DFT results

When AsNO in No. 24 (on the lattice of PNO) is calculated with HSEsol, the computed smallest direct gap is 5.000 eV.
When Hf2Ge2SeS in No. 99 is calculated with PET-OMAD-S (machine-learned potential), the elastic constant C44 is 68.53 GPa, the Poisson's ratio (Hill average) is 0.259, the longitudinal speed of sound in a polycrystal is 4.749 km/s, the transverse speed of sound in a polycrystal is 2.709 km/s and the elastic Debye temperature is 344.5 K.
We ran DFT (PBEsol) on the rubidium magnesium mercury fluoride Rb2MgHgF6 in No. 225 and found that its static dielectric constant is 9.8.
We ran PET-OMat-S (machine-learned potential) on WNi2 in Immm and found that its bulk modulus is 242 GPa.
When Ag2GeCdCl6 in No. 146 is calculated with G0W0+BSE, the binding energy of the lowest direct exciton is 0.511 eV, the energy of the lowest bright exciton is 3.856 eV and the refractive index at 589 nm with excitons is 2.131.
When the indium gallium antimonide InGa4Sb5 in No. 160 (+2.4% biaxial strain in the (0001) plane, other dimensions held) is calculated with r2SCAN meta-GGA, the lowest optical phonon at the zone centre (negative if imaginary) is 31.23 cm⁻¹.
We ran PET-OMat-S (machine-learned potential) on LaNiGe2 in R-3m (remark: without LO-TO splitting) and found that its highest zone-center phonon is 215 cm-1.
When LaSc3O6 in R3 is calculated with SG4, the mean electronic relative permittivity is 4.919, the long-wavelength refractive index (mean over directions) is 2.218 and the birefringence (extraordinary less ordinary index) is -0.082.
When MgIn2Ru3Ir3Sn3 in No. 44 is calculated with r2SCAN meta-GGA, the computed band gap is 0.00 eV.
When Hf2CN in Pnnm is calculated with r2SCAN+SOC, the density of states within about 0.2 eV of the Fermi level is 0.274 states/eV per atom.
When the silver lithium gallium fluoride Ag2LiGaF6 in No. 225 is calculated with HSE06 hybrid DFT, the computed band gap is 4.19 eV.
We ran r2SCAN+D3(BJ) on WMoS3Se in No. 156 (+1.2% uniaxial strain along [0001]) (remark: without LO-TO splitting) and found that its highest zone-center phonon is 468 cm-1.
We ran r2SCAN+SOC on AuZn5 intermetallic in No. 189 (at 2.5 GPa) and found that its volume is 14.2 Å³/atom.
We ran DFT (PBEsol) on Ba2LuPO6 in Fm-3m (+0.8% biaxial strain in the (001) plane) and found that its energy relative to the unstrained cell is 1.564 meV/atom and its mean in-plane stress, positive in tension is 2.484 GPa.
When the tantalum phosphide Ta3P5 in No. 63 is calculated with HISS+SOC, the computed band gap is 0.00 eV.
We ran WC on 3R-LaCuO2 (+3% uniaxial strain along [11-20], other dimensions held) and found that its energy relative to the unstrained cell is 8.402 meV/atom and its uniaxial stress, positive in tension is 4.915 GPa.